compound	symmetry	method	density of states within about 0.2 eV of the Fermi level [states/eV per atom]
RuNiAl3	I4mm, #107	SCAN	0.301